Formula	Space group	System	Theory	Remark	Result	measured
Cs1 Hg2	Fd-3m	neutral mercury interstitial (Hg_{i}), 24-atom host supercell	revTPSS	doubtful	electronic density of states near the Fermi level (within about 0.4 eV) 0.655 states/eV per atom	-
P1 S1 Y2	P4/mmm	-	AM05	doubtful	electronic density of states near the Fermi level (within about 0.4 eV) 0.307 states/eV per atom	-
Mo3 N4 Ti1	P6_3/mmc	-	RPBE	-	electronic density of states near the Fermi level (within about 0.4 eV) 0.458 states/eV per atom	-
Al2Cu	P-3m1	Zn substituting for Al, 12.5% Zn	GGA-PBEsol	-	electronic density of states near the Fermi level (within about 0.4 eV) 0.287 states/eV per atom	-
Mo3 Nb1 S8	P-6m2	-	DFT-LDA	-	electronic density of states near the Fermi level (within about 0.4 eV) 0.189 states/eV per atom	-
Hf4Al2CN	P-3m1	neutral Hf vacancy (next to 3 N), 32-atom cell	rev-vdW-DF2	-	electronic density of states near the Fermi level (within about 0.4 eV) 0.327 states/eV per atom	-
LaFeSi	P4/nmm	Co substituting for Fe, 1 in 8	GGA-PBEsol	-	electronic density of states near the Fermi level (within about 0.4 eV) 0.788 states/eV per atom	-
In3AsSb2	P3m1	neutral Sb vacancy (site 1 of 2), 24-atom cell	GGA-PBEsol	doubtful	electronic density of states near the Fermi level (within about 0.4 eV) 0.177 states/eV per atom	-
ordered Sn0.25Si1.75GeC	P3m1	gallium incorporated on the silicon sublattice (Ga_{Si}) (site 4 of 7), x_Ga = 14.3%	GGA-PBEsol	-	electronic density of states near the Fermi level (within about 0.4 eV) 0.141 states/eV per atom	-
C3 Ta2 Ti1	P-3m1	boron incorporated on the carbon sublattice (B_{C}) (next to 6 Ta), 1/12 substitution	GGA-PBEsol	-	electronic density of states near the Fermi level (within about 0.4 eV) 0.305 states/eV per atom	-
rock-salt nickelous oxide	-	-	GGA-PBE	-	electronic density of states near the Fermi level (within about 0.4 eV) 0.575 states/eV per atom; spin polarisation of the electronic states near the Fermi level -12.14 %; largest local spin magnetic moment μ_spin 1.467 Bohr magnetons	ordered moment = 1.9 μB (for Ni)
MoO3 (molybdic anhydride)	Pm-3m	niobium incorporated on the molybdenum sublattice (Nb_{Mo}), 1/8 substitution	optB88-vdW	doubtful	electronic density of states near the Fermi level (within about 0.4 eV) 0.237 states/eV per atom	-
ordered Ta0.5Nb0.5C	R-3m	vanadium incorporated on the tantalum sublattice, 1/7 substitution	r²SCAN	-	electronic density of states near the Fermi level (within about 0.4 eV) 0.320 states/eV per atom	-
ordered Sn0.25Ge1.75C	P3m1	phosphorus incorporated on the carbon sublattice (P_{C}) (site 3 of 4), x_P = 8.33%	GFN1-xTB (tight binding)	-	electronic density of states near the Fermi level (within about 0.4 eV) 0.096 states/eV per atom	-
Ge1 Hg1 Sb2	R3m	silicon incorporated on the antimony sublattice (Si_{Sb}) (next to 3 Ge and 1 Hg), x_Si = 12.5%	revTPSS	doubtful: the k-mesh, or the interpolation on it, may be too coarse	electronic density of states near the Fermi level (within about 0.4 eV) 0.310 states/eV per atom	-
MgY2	R32	neutral Mg-on-Y antisite (next to 6 Mg and 6 Y), 24-atom cell	GGA-PBEsol	-	electronic density of states near the Fermi level (within about 0.4 eV) 1.318 states/eV per atom	-